Simulation summary

When Pd2Zn13 (C2/m) is calculated with DFT (r2SCAN), the V/N is 14.3 A^3/atom.
We ran r²SCAN+rVV10 on ZnAu2I4 (I-42m, No. 121) and found that its E_f is -0.20 eV/atom.